{"formula": "monoclinic BaSi2O5", "sg": "No. 14", "xc": "HSE", "calculated E_g [eV]": 6.6}
{"formula": "NiAs-type MgSe", "sg": "P63/mmc", "experiment": "MgSe (zincblende, F-43m): band gap = 4.0 eV", "xc": "HSE", "calculated E_g [eV]": 3.4}
{"formula": "monoclinic CsYTiNbO6F", "sg": "No. 4", "xc": "HSE", "calculated E_g [eV]": 4.9}
{"formula": "trigonal Lu17Ga18HfO53N", "sg": "No. 156", "xc": "HSE", "calculated E_g [eV]": 3.5}
{"formula": "triclinic CeTi14Sn4TcO40", "sg": "No. 1", "xc": "HSE", "calculated E_g [eV]": 2.8}
{"formula": "rhombohedral Ca7Ta8O27", "sg": "No. 160", "xc": "HSE", "calculated E_g [eV]": 3.1}
{"formula": "pyrochlore Sc2Si2O7", "sg": "No. 227", "xc": "HSE", "calculated E_g [eV]": 5.7}
{"formula": "trigonal TiTa6V12WS38", "sg": "No. 143", "xc": "HSE", "calculated E_g [eV]": 0.0}